AlCu2Ni2 (I4/mmm, no. 139) / PBEsol / bulk modulus 181 GPa